With DFT (r2SCAN), we obtain for an O atom (bonded to 1 In, 1 Ga and 2 Zn; 3.52 Å from the defect) at an O vacancy holding one H (charge -1; as H on metal; the missing O was bonded to 2 In, 1 Ga and 1 Zn; nearest metals Zn at 1.6 Å, In at 2.0 Å, In at 2.7 Å, Ga at 3.3 Å and Zn at 3.4 Å) in low-density non-crystalline InGaZnO₄ (mass density 5.53 g/cm³) (remark: such values missed their lab check; a learned potential made the glass; metals trap two of the electrons, and in HSE06 such forms are almost never as stable as charge +1; includes a lasting rearrangement of the glass; the sign means little, as η is near 1) a quadrupole coupling C_Q of ¹⁷O of -2.31 MHz and a field-gradient asymmetry η of 0.96.